Computed values

| Crystal | Space group | System | Method | Remark | Result |
|---|---|---|---|---|---|
| monoclinic Ga2InTeSSe | Cm | - | rev-vdW-DF2 | doubtful: it includes the strain energy of another functional's geometry | formation energy from the elements -0.47 eV atom⁻¹ |
| AuCuGa2O4 | P-6m2 | - | LAK | - | CBM effective mass 0.44 m0 |
| orthorhombic ordered Zn0.5Cd0.5I2 | P2221 | fixed ZnCdAt4 cell | r2SCAN | without LO-TO splitting | maximum zone-center phonon frequency (no LO-TO splitting) 181 cm⁻¹ |
| orthorhombic La-Y-Zn-Ga compound LaYZnGa | Imm2 | - | HISS+SOC | - | average DOS within approximately ±0.4 eV of the Fermi level 0.546 states/eV per atom |
| TiNbGaAl | Pmmm | - | PBEsol | - | average DOS within approximately ±0.2 eV of the Fermi level 0.556 states/eV per atom; Fermi velocity averaged over the Fermi surface 4.822 10⁵ m/s; shear modulus (VRH average) 65.31 GPa; Hill-averaged Young's modulus 170.1 GPa; Poisson's ratio νH in the Hill approximation 0.302; longitudinal wave velocity of the polycrystalline aggregate 6.058 km/s |
| tetragonal Mg-Zr-Al compound Mg2Zr2Al | I4/mmm | - | HSE06 | - | average DOS within approximately ±0.2 eV of the Fermi level 0.546 states/eV per atom |
| chalcopyrite CdGeP2 | - | (110) in-plane biaxial strain of -3% | r2SCAN | - | softest optical mode frequency at q = 0 (negative if unstable) 60.62 cm⁻¹ |
| tetragonal Nb-Ni-Rh-Al compound Nb2NiRh3Al6 | I4mm | - | PBEsol | - | average DOS within approximately ±0.4 eV of the Fermi level 0.434 states/eV per atom; shear modulus (VRH average) 86.99 GPa; Hill-averaged Young's modulus 224.9 GPa; Γ-point frequency of the computational cell's topmost phonon branch 389.9 cm⁻¹; excess enthalpy over a mechanical mixture of P4/mmm NbNi2Al3 and P4/mmm NbRh2Al3 15.16 meV/atom; Poisson's ratio νH in the Hill approximation 0.293 |
| monoclinic La2Gd2ON3 | Pm | - | PBEsol | - | bulk elastic modulus 146 GPa |
| triclinic platinum lead germanide (Pt10PbGe) | P-1 | - | r2SCAN+rVV10 | - | average DOS within approximately ±0.4 eV of the Fermi level 0.726 states/eV per atom |
| NaCuSe | P-6m2 | - | vdW-DF | - | softest optical mode frequency at q = 0 (negative if unstable) 77.76 cm⁻¹ |
| cubic strontium indium oxide (Sr3InO) | Pm-3m | - | WC | - | average DOS within approximately ±0.2 eV of the Fermi level 0.964 states/eV per atom |
| orthorhombic indium gallium aluminum arsenide (InGa2AlAs4) | Amm2 | [100] axis strained uniaxially by -3% | HSE06 | - | theoretical energy band gap 1.03 eV |
| tetragonal Zr-Ag-Zn compound Zr3AgZn2 | P4mm | - | LDA | - | average DOS within approximately ±0.2 eV of the Fermi level 0.701 states/eV per atom |
| tetragonal Mg-Cu-Ga compound Mg4CuGa | I422 | (100) in-plane biaxial strain of -1.5% | HSE03 | - | theoretical energy band gap 0.00 eV |
| orthorhombic lanthanum lutetium oxide (LaLuO3) | Pnma | [100] axis strained uniaxially by -1% | PBEsol | - | mean atomic volume 14.3 Å3/atom |
| triclinic MoN2F4 | P-1 | - | LDA | - | total magnetic moment per atom 0.29 μB per atom |
| rhombohedral ordered Sn0.4Ge0.2Si0.4 | R-3m | (0001) in-plane biaxial strain of -0.8% | LDA | - | mean atomic volume 25.3 Å3/atom |
| η-AuSn4 | Ccce | -1.6% biaxial strain in the (010) plane | AM05 | - | average DOS within approximately ±0.2 eV of the Fermi level 0.429 states/eV per atom; mean in-plane stress (negative in compression) -1.181 GPa |
| Mg2Zn2SnSiO8 | C2/m | - | r2SCAN+rVV10 | - | formation energy from the elements -2.37 eV atom⁻¹ |
| hcp Fe | P63/mmc | +1.5% biaxial strain in the (11-20) plane, other dimensions held | r2SCAN-L | - | average DOS within approximately ±0.2 eV of the Fermi level 1.325 states/eV per atom; Fermi velocity averaged over the Fermi surface 3.455 10⁵ m/s; strain energy per atom 8.714 meV/atom; mean in-plane stress (negative in compression) 10.21 GPa |
| monoclinic Zn5S2SeTe2 | C2/m | - | PBEsol | - | mean atomic volume 19.2 Å3/atom |
| tetragonal Mg-La-Ag compound Mg2La3Ag | P4/mmm | - | MS0 | - | theoretical energy band gap 0.00 eV |
| hexagonal Pt-Sn compound PtSn | P63/mmc | fixed TiSn cell | SOGGA | doubtful: it relaxed to a cell whose proportions differ from the given one's by over 8% | average DOS within approximately ±0.2 eV of the Fermi level 0.381 states/eV per atom; Fermi velocity averaged over the Fermi surface 8.966 10⁵ m/s |
| tetragonal ordered Cd0.5Hg0.5S | I-42d | (100) in-plane biaxial strain of +1.5% | r2SCAN-L | - | mean atomic volume 26.3 Å3/atom |
| CdI2-type VTe2 | - | (0001) in-plane biaxial strain of -3% | rVV10 | without LO-TO splitting | maximum zone-center phonon frequency (no LO-TO splitting) 266 cm⁻¹ |
| tetragonal LiNa3Cl3Br | P4/mmm | - | MACE-MPA-0+D3(BJ) (machine-learned potential) | - | bulk elastic modulus 26 GPa |
| cubic cesium silver rhodium fluoride (Cs2AgRhF6) | Fm-3m | - | PBEsol | doubtful | orientationally averaged effective hole mass (harmonic average) 7.334 m0 |
| monoclinic SnZnNa2SeS3 | Cm | - | HSE06 | doubtful: it includes the strain energy of another functional's geometry | excess enthalpy over a mechanical mixture of I-42m Na2ZnSnS4 and I-42m Na2ZnSnSe4 2.672 meV/atom |
| cubic Ni-Au-Sn compound Ni2AuSn | Fm-3m | - | BEEF-vdW | - | bulk elastic modulus 134 GPa |
| K2NiF4-type MnRb2F4 | - | - | PBEsol | not the ground state | softest optical mode frequency at q = 0 (negative if unstable) 68.42 cm⁻¹ |
| V4CrFe | P4/mmm | +2% biaxial strain in the (001) plane, other dimensions held | r2SCAN | - | average nearest-neighbor distance 2.525 Å; shortest Fe–neighbor distance in the first coordination shell 2.523 Å; distance from iron to the furthest atom in its first coordination sphere 2.523 Å |